## monoclinic Sc$_6$AuSe$_3$S$_2$ (space group C2/m)
r2SCAN results
principal EFG component V$_{zz}$ at the S site: 0.39 ×10²¹ V/m²
S quadrupolar asymmetry parameter η$_Q$: 0.39
unsigned quadrupole coupling constant (QCC) of S: 0.655 MHz
S NQR frequency ν$_{NQR}$ (highest line): 0.335 MHz

## orthorhombic PdCa$_2$O$_3$ (space group Immm)
r2SCAN results
principal EFG component V$_{zz}$ at the Ca site: -2.00 ×10²¹ V/m²
Ca quadrupolar asymmetry parameter η$_Q$: 0.26
unsigned quadrupole coupling constant (QCC) of Ca: 1.97 MHz
Ca NQR frequency ν$_{NQR}$ (highest line): 0.419 MHz

## trigonal Ga$_2$Cr$_3$TaC$_2$ (space group P3m1)
r2SCAN results
principal EFG component V$_{zz}$ at the Ta site: 9.76 ×10²¹ V/m²
Ta quadrupolar asymmetry parameter η$_Q$: 0.00
unsigned quadrupole coupling constant (QCC) of Ta: 748 MHz
Ta NQR frequency ν$_{NQR}$ (highest line): 160 MHz

## double perovskite MnCoY$_2$O$_6$
r2SCAN+U results
principal EFG component V$_{zz}$ at the Y site: -7.26 ×10²¹ V/m²
Y quadrupolar asymmetry parameter η$_Q$: 0.39
principal EFG component V$_{zz}$ at the Co site: 10.8 ×10²¹ V/m²
Co quadrupolar asymmetry parameter η$_Q$: 0.30
unsigned quadrupole coupling constant (QCC) of Co: 110 MHz
Co NQR frequency ν$_{NQR}$ (highest line): 23.3 MHz

## NiInTiS3 (space group P21/m)
r2SCAN results
principal EFG component V$_{zz}$ at the Ni site: -3.80 ×10²¹ V/m²
Ni quadrupolar asymmetry parameter η$_Q$: 0.79
unsigned quadrupole coupling constant (QCC) of Ni: 14.9 MHz
Ni NQR frequency ν$_{NQR}$ (highest line): 8.18 MHz
principal EFG component V$_{zz}$ at the In site: 3.35 ×10²¹ V/m²
In quadrupolar asymmetry parameter η$_Q$: 0.69

## monoclinic BiP$_5$ (space group P2$_1$/m)
r2SCAN results
principal EFG component V$_{zz}$ at the Bi site: -9.83 ×10²¹ V/m²
Bi quadrupolar asymmetry parameter η$_Q$: 0.07
unsigned quadrupole coupling constant (QCC) of Bi: 100 MHz
Bi NQR frequency ν$_{NQR}$ (highest line): 16.7 MHz

## La3Pd2Al9 (space group Immm)
r2SCAN results
principal EFG component V$_{zz}$ at the Pd site: 2.28 ×10²¹ V/m²
Pd quadrupolar asymmetry parameter η$_Q$: 0.82
unsigned quadrupole coupling constant (QCC) of Pd: 36.4 MHz
Pd NQR frequency ν$_{NQR}$ (highest line): 9.90 MHz

## orthorhombic MnCr$_5$Ta$_6$ (space group Immm)
r2SCAN results
principal EFG component V$_{zz}$ at the Mn site: 0.05 ×10²¹ V/m²
Mn quadrupolar asymmetry parameter η$_Q$: 0.24
unsigned quadrupole coupling constant (QCC) of Mn: 0.373 MHz
Mn NQR frequency ν$_{NQR}$ (highest line): 0.110 MHz